Calculated properties

Q: What does HSE06 give for Si incorporated on the As sublattice in tetragonal As2O5 (at (0.72, 0.72, 0), Wyckoff 4a) (remark: further charges may be stable)?
A: The (0/1−) level relative to the valence band maximum is 0.75 eV and the (0/1−) level's depth below the conduction band minimum is 2.94 eV.

Task: estimate the HSE06 result for a pair made of O at an interstitial site and Mg incorporated on the Si sublattice in beta-Si3N4 (remark: the host may rearrange around Mg_Si–O_i(-4); Mg_Si–O_i(-4) may not be converged; Mg_Si–O_i can rearrange into a lower defect).
Answer: metastable (3−/4−) level relative to the valence band maximum 3.07 eV and metastable (3−/4−) level's depth below the conduction band minimum 2.71 eV

Task: estimate the DD-RSH-CAM result for F incorporated on the O sublattice in orthorhombic WO3 (Pbcn, no. 60) (8d site (0.22, 0.49, 0.01)) (remark: further charges may be stable).
Answer: (1+/0) level relative to the valence band maximum 3.75 eV and (1+/0) level's depth below the conduction band minimum 0.00 eV

Task: estimate the HSE06 result for monoclinic PaRb2F7 (20-1) (C2/c, no. 15) (top layer half a plane of F, then half a plane of F and F, from the bulk band edges).
Answer: conduction band minimum below the vacuum level 3.86 eV

Q: What does r2SCAN+U give for orthorhombic VCa2O4 (111) (Pbam, no. 55) (top layer 2 O, then CaO)?
A: The local magnetic moment of the topmost V atoms is 0.72 μB.

Task: estimate the HSE06 result for Sn on Ga's site next to a vacancy of In in InGaZnO4 (P2/m) (an ordered alloy) (remark: Sn_Ga–v_In(+2) can rearrange into a lower defect; the host may rearrange around Sn_Ga–v_In(+2); a lower state of Sn_Ga–v_In(+2) may be missing; the host may rearrange around Sn_Ga–v_In(+1); Sn_Ga–v_In can rearrange into a lower defect).
Answer: (2+/1+) level relative to the valence band maximum 0.58 eV and (2+/1+) level's depth below the conduction band minimum 2.40 eV

Task: estimate the r²SCAN result for Ag and Zr on each other's sites in Zr4AgC3 (P63/mmc) (charge: 0).
Answer: swap energy ΔE_swap for two nearby atoms 2.84 eV

Q: What does r²SCAN give for dilute-limit Sn incorporation in cubic V8C7 (P4_332, no. 212) (remark: it replaces V; with a chemical potential of -1.21 eV for the replaced atom)?
A: The solution energy relative to the elemental solute is 4.87 eV.

Q: What does r2SCAN with HSE06 band edges give for Al incorporated on the Mg sublattice in orthorhombic WMg3N4 (Pmn2_1, no. 31) (site multiplicity 4, Wyckoff letter b, coordinates 0.25, 0.33, 0.5) (remark: further charges may be stable)?
A: The N_unpaired (q = +1) is 0.00 and the N_unpaired (q = 0) is 1.

Q: What does r2SCAN+rVV10 give for orthorhombic HgAg2GeSe2S2 (010) (Fmm2, no. 42) (top layer half a plane of Ag, then Se)?
A: The outward relaxation of surface Ag atoms relative to the slab center is -0.91 Å.

Q: What does r2SCAN with HSE06 band edges give for a Zn antisite on the S site in orthorhombic ZnDy2S4 (Pnma, no. 62) (8d site (0.17, 0.52, 0.25)) (remark: further charges may be stable)?
A: The N_unpaired (q = +4) is 0.00, the N_unpaired (q = +2) is 0.00, the N_unpaired (q = 0) is 0.00 and the N_unpaired (q = -1) is 1.

Q: What does r2SCAN with HSE06 band edges give for S on N's site in Ba(N3)2 (P21/m) (site 2e at 0.78 0.25 0.58, in equilibrium with the phases into which the crystal would decompose) (remark: further charges may be stable)?
A: The formation energy with the Fermi level at midgap is 3.59 eV.

Q: What does r²SCAN give for cubic PtCeBa2O6 (110) (Fm-3m, no. 225) (top layer 2 O, then Ba2CePtO2)?
A: The tensile surface stress τ averaged over in-plane directions is -2.5 N/m.

Q: What does r²SCAN give for F on O's site next to Mg on In's site in bixbyite In2O3 (Ia-3)?
A: The lowest energy found at a separation of 4.01 Å relative to the nearest-neighbor pair (charge state 0) is 0.36 eV, the lowest energy found at a separation of 4.11 Å relative to the nearest-neighbor pair (charge state 0) is 0.34 eV and the lowest energy found at a separation of 4.55 Å relative to the nearest-neighbor pair (charge state 0) is 0.32 eV.

Q: What does r²SCAN give for orthorhombic ZrSc2N (011) (Immm, no. 71) (top layer half a plane of Zr, then Sc)?
A: The γ_surf is 1.63 J/m².

Q: What does HSE06 give for a pair made of B at a substitutional site and Au at a substitutional site in c-Si?
A: The (1+/0) level relative to the valence band maximum is 0.26 eV, the (1+/0) level's depth below the conduction band minimum is 0.88 eV, the (0/1−) level relative to the valence band maximum is 0.56 eV, the (0/1−) level's depth below the conduction band minimum is 0.58 eV, the (1−/2−) level relative to the valence band maximum is 1.13 eV and the (1−/2−) level's depth below the conduction band minimum is 0.01 eV.